First-principles data

[DFT (r2SCAN)] scandium gold phosphide ScAuP₂ in P4/nmm: plasma frequency = 4.71 eV, rms Fermi velocity = 6.56 ×10⁵ m/s, resistivity times mean free path = 17.6 ×10⁻¹⁶ Ω m², lowest plasma frequency = 2.21 eV, highest plasma frequency = 5.55 eV, resistivity times mean free path along best axis = 13.3 ×10⁻¹⁶ Ω m²
[DFT (r2SCAN)] V₂CrRh intermetallic in P4/mmm: plasma frequency = 3.70 eV, rms Fermi velocity = 3.32 ×10⁵ m/s, resistivity times mean free path = 13.5 ×10⁻¹⁶ Ω m², lowest plasma frequency = 3.38 eV, highest plasma frequency = 3.85 eV, resistivity times mean free path along best axis = 12.4 ×10⁻¹⁶ Ω m²
[DFT (r2SCAN)] Ta4Nb in I4/m: plasma frequency = 7.66 eV, rms Fermi velocity = 5.64 ×10⁵ m/s, resistivity times mean free path = 4.92 ×10⁻¹⁶ Ω m², lowest plasma frequency = 7.39 eV, highest plasma frequency = 8.17 eV, resistivity times mean free path along best axis = 4.21 ×10⁻¹⁶ Ω m²
[DFT (r2SCAN)] Ca3Ga9Ge2 in Immm: plasma frequency = 4.68 eV, rms Fermi velocity = 7.21 ×10⁵ m/s, resistivity times mean free path = 17.7 ×10⁻¹⁶ Ω m², lowest plasma frequency = 4.55 eV, highest plasma frequency = 4.76 eV, resistivity times mean free path along best axis = 17.2 ×10⁻¹⁶ Ω m²
[DFT (r2SCAN)] Y₂Cu₇ intermetallic in R3̄m: plasma frequency = 3.85 eV, rms Fermi velocity = 3.76 ×10⁵ m/s, resistivity times mean free path = 13.7 ×10⁻¹⁶ Ω m², lowest plasma frequency = 3.48 eV, highest plasma frequency = 4.51 eV, resistivity times mean free path along best axis = 11.2 ×10⁻¹⁶ Ω m²
[DFT (r2SCAN)] Au₂GaBi intermetallic in C2/m: plasma frequency = 8.06 eV, rms Fermi velocity = 11.8 ×10⁵ m/s, resistivity times mean free path = 9.29 ×10⁻¹⁶ Ω m², lowest plasma frequency = 7.78 eV, highest plasma frequency = 8.21 eV, resistivity times mean free path along best axis = 8.96 ×10⁻¹⁶ Ω m²
[DFT (r2SCAN)] Dy5Au2Sb in I4/mcm: plasma frequency = 2.27 eV, rms Fermi velocity = 2.57 ×10⁵ m/s, resistivity times mean free path = 26.4 ×10⁻¹⁶ Ω m², lowest plasma frequency = 2.09 eV, highest plasma frequency = 2.59 eV, resistivity times mean free path along best axis = 21.7 ×10⁻¹⁶ Ω m²
[DFT (r2SCAN)] LaSc₂Zn₆ intermetallic in P6/mmm: plasma frequency = 4.04 eV, rms Fermi velocity = 4.43 ×10⁵ m/s, resistivity times mean free path = 14.8 ×10⁻¹⁶ Ω m², lowest plasma frequency = 3.25 eV, highest plasma frequency = 5.28 eV, resistivity times mean free path along best axis = 9.36 ×10⁻¹⁶ Ω m²
[DFT (r2SCAN)] BaNiZn₂ intermetallic in Cmcm: plasma frequency = 4.07 eV, rms Fermi velocity = 4.97 ×10⁵ m/s, resistivity times mean free path = 16.2 ×10⁻¹⁶ Ω m², lowest plasma frequency = 2.65 eV, highest plasma frequency = 4.81 eV, resistivity times mean free path along best axis = 11.4 ×10⁻¹⁶ Ω m²
[r2SCAN+rVV10] thorium gallium telluride Th₂Ga₂Te in R3̄m: plasma frequency = 3.16 eV, rms Fermi velocity = 4.68 ×10⁵ m/s, resistivity times mean free path = 24.9 ×10⁻¹⁶ Ω m², lowest plasma frequency = 2.14 eV, highest plasma frequency = 3.56 eV, resistivity times mean free path along best axis = 20.5 ×10⁻¹⁶ Ω m²
[r2SCAN+rVV10] Ti₂SbS₆ in C2/m: plasma frequency = 2.00 eV, rms Fermi velocity = 3.84 ×10⁵ m/s, resistivity times mean free path = 48.8 ×10⁻¹⁶ Ω m², lowest plasma frequency = 0.45 eV, highest plasma frequency = 2.85 eV, resistivity times mean free path along best axis = 26.3 ×10⁻¹⁶ Ω m²
[DFT (r2SCAN)] Ti₃PdZn₂ intermetallic in Pmmm: plasma frequency = 3.90 eV, rms Fermi velocity = 3.74 ×10⁵ m/s, resistivity times mean free path = 12.9 ×10⁻¹⁶ Ω m², lowest plasma frequency = 3.73 eV, highest plasma frequency = 4.10 eV, resistivity times mean free path along best axis = 11.8 ×10⁻¹⁶ Ω m²
[DFT (r2SCAN)] Y3ZnGa2 in P-3m1: plasma frequency = 3.09 eV, rms Fermi velocity = 4.00 ×10⁵ m/s, resistivity times mean free path = 23.4 ×10⁻¹⁶ Ω m², lowest plasma frequency = 3.01 eV, highest plasma frequency = 3.24 eV, resistivity times mean free path along best axis = 21.5 ×10⁻¹⁶ Ω m²
[DFT (r2SCAN)] Y3Co4Ge4 in I-43m: plasma frequency = 2.07 eV, rms Fermi velocity = 2.72 ×10⁵ m/s, resistivity times mean free path = 33.3 ×10⁻¹⁶ Ω m²
[DFT (r2SCAN)] CoS₂ (cobalt disulphide) in Pnnm: plasma frequency = 3.27 eV, rms Fermi velocity = 4.24 ×10⁵ m/s, resistivity times mean free path = 22.3 ×10⁻¹⁶ Ω m², lowest plasma frequency = 3.03 eV, highest plasma frequency = 3.61 eV, resistivity times mean free path along best axis = 18.3 ×10⁻¹⁶ Ω m²
[DFT (r2SCAN)] TaCo3B2 in P6/mmm: plasma frequency = 5.11 eV, rms Fermi velocity = 4.57 ×10⁵ m/s, resistivity times mean free path = 9.06 ×10⁻¹⁶ Ω m², lowest plasma frequency = 3.04 eV, highest plasma frequency = 7.73 eV, resistivity times mean free path along best axis = 4.12 ×10⁻¹⁶ Ω m²
[DFT (r2SCAN)] palladium platinum germanide Pd₂PtGe in P4/mmm: plasma frequency = 2.31 eV, rms Fermi velocity = 3.53 ×10⁵ m/s, resistivity times mean free path = 33.7 ×10⁻¹⁶ Ω m², lowest plasma frequency = 2.21 eV, highest plasma frequency = 2.50 eV, resistivity times mean free path along best axis = 26.8 ×10⁻¹⁶ Ω m²
[r2SCAN+rVV10] LaYCu2Bi4 in P4mm: plasma frequency = 5.01 eV, rms Fermi velocity = 9.31 ×10⁵ m/s, resistivity times mean free path = 20.3 ×10⁻¹⁶ Ω m², lowest plasma frequency = 2.47 eV, highest plasma frequency = 5.88 eV, resistivity times mean free path along best axis = 15.4 ×10⁻¹⁶ Ω m²
[DFT (r2SCAN)] MgPt6In in P4/mmm: plasma frequency = 5.44 eV, rms Fermi velocity = 4.71 ×10⁵ m/s, resistivity times mean free path = 8.70 ×10⁻¹⁶ Ω m², lowest plasma frequency = 5.31 eV, highest plasma frequency = 5.50 eV, resistivity times mean free path along best axis = 8.43 ×10⁻¹⁶ Ω m²
[DFT (r2SCAN)] Sc₂Ru₅GeB₂ in P4/mbm: plasma frequency = 3.70 eV, rms Fermi velocity = 2.91 ×10⁵ m/s, resistivity times mean free path = 12.4 ×10⁻¹⁶ Ω m², lowest plasma frequency = 2.60 eV, highest plasma frequency = 5.26 eV, resistivity times mean free path along best axis = 7.15 ×10⁻¹⁶ Ω m²
[DFT (r2SCAN)] Sc2Ir3Ga in P-3m1: plasma frequency = 1.12 eV, rms Fermi velocity = 4.37 ×10⁵ m/s, resistivity times mean free path = 185 ×10⁻¹⁶ Ω m², lowest plasma frequency = 1.07 eV, highest plasma frequency = 1.14 eV, resistivity times mean free path along best axis = 183 ×10⁻¹⁶ Ω m²
[DFT (r2SCAN)] Ba₂Zn₂Ga intermetallic in C2/m: plasma frequency = 2.30 eV, rms Fermi velocity = 2.80 ×10⁵ m/s, resistivity times mean free path = 28.4 ×10⁻¹⁶ Ω m², lowest plasma frequency = 2.21 eV, highest plasma frequency = 2.37 eV, resistivity times mean free path along best axis = 25.9 ×10⁻¹⁶ Ω m²
[r2SCAN+rVV10] zirconium tin selenide ZrSnSe₄ in Pmn2₁: plasma frequency = 1.03 eV, rms Fermi velocity = 2.56 ×10⁵ m/s, resistivity times mean free path = 128 ×10⁻¹⁶ Ω m², lowest plasma frequency = 0.89 eV, highest plasma frequency = 1.14 eV, resistivity times mean free path along best axis = 123 ×10⁻¹⁶ Ω m²
[DFT (r2SCAN)] Mg₁₆GaAl₁₂ intermetallic in Cm: plasma frequency = 3.97 eV, rms Fermi velocity = 5.84 ×10⁵ m/s, resistivity times mean free path = 20.4 ×10⁻¹⁶ Ω m², lowest plasma frequency = 3.81 eV, highest plasma frequency = 4.12 eV, resistivity times mean free path along best axis = 19.4 ×10⁻¹⁶ Ω m²